Simulation summary

- ZrPd14In in P4/mmm: r2SCAN colour CIELAB (L*) 82, colour CIELAB (a*) 1, colour CIELAB (b*) 1, colour CIELAB (C*) 1
- Y(SH)2Cl in P21/m: r2SCAN+rVV10 mean Bader charge (Y) 2.08 e, mean Bader charge (H) 0.02 e, mean Bader charge (S) -0.68 e, mean Bader charge (Cl) -0.76 e
- Tl2UBr2Cl4 in C2/m: r2SCAN+U shifted to the HSE06 gap refractive index at long wavelengths 1.87, electronic permittivity 3.50, refractive index at 589 nm 1.91, birefringence at long wavelengths 0.026, birefringence at 589 nm 0.028, Abbe number 29
- TaCrB4 in Immm: r2SCAN formation energy -0.51 eV per atom